Calculated properties

AgCo in R-3m by PBEsol => magnetic moment per atom 0.8 μB/atom
LaMn2NaO6 in P4/mmm, +1.6% uniaxial strain parallel to [110] by PBEsol (remark: not the ground state) => magnetic moment per atom 0.6 μB/atom